Relaxed structures from a DFT study of the gas-phase protolysis Ir(hfac)(CO)2 + N2H4 → Ir(NH2NH)(CO)2 + Hhfac; Hhfac: hexafluoroacetylacetone (enol), hfac: hexafluoroacetylacetonate

They can include metastable forms and fragments. Learned potentials proposed many of the starting structures.

The reactants' complex (7 C, 6 F, 5 H, 1 Ir, 2 N and 4 O atoms, singlet), relaxed in ωB97X-D3(BJ):
25
pbc="F F F"
Ir -0.138 1.447 -1.275
C -0.593 0.463 -2.792
O -0.86 -0.144 -3.72
C -1.352 2.749 -1.747
O -2.109 3.557 -2.037
O 1.324 0.109 -0.681
C 1.206 -1.152 -0.45
C 0.327 -1.799 0.379
H 0.344 -2.887 0.42
C -0.604 -1.095 1.225
O -0.673 0.111 1.413
C -1.625 -2.001 1.975
F -2.468 -2.574 1.092
F -2.348 -1.306 2.853
F -0.995 -2.991 2.638
C 2.235 -1.979 -1.244
F 2.058 -1.782 -2.564
F 2.145 -3.299 -1.013
F 3.484 -1.593 -0.934
N -0.555 3.082 1.235
H -0.197 3.307 2.16
H -1.251 2.354 1.366
N 0.499 2.473 0.474
H 1.159 3.204 0.223
H 0.987 1.747 1.002

An intermediate (7 C, 6 F, 5 H, 1 Ir, 2 N and 4 O atoms, singlet), relaxed in ωB97X-D3(BJ):
25
pbc="F F F"
Ir 2.095 1.911 -1.516
C 1.372 3.544 -2.052
O 0.916 4.548 -2.344
C 2.867 1.698 -3.201
O 3.358 1.533 -4.218
O -0.744 0.864 1.288
C -1.661 0.019 1.306
C -1.69 -1.287 0.785
H -2.6 -1.87 0.898
C -0.59 -1.871 0.134
O 0.531 -1.382 -0.092
C -0.749 -3.325 -0.387
F -0.54 -3.364 -1.716
F 0.164 -4.126 0.193
F -1.961 -3.857 -0.153
C -2.936 0.528 2.031
F -2.654 0.805 3.318
F -3.953 -0.352 2.021
F -3.377 1.661 1.456
N 2.461 0.367 -0.173
H 3.357 0.242 0.284
H 1.895 -0.504 -0.223
N 1.649 1.377 0.434
H 0.68 1.01 0.711
H 2.108 1.831 1.217
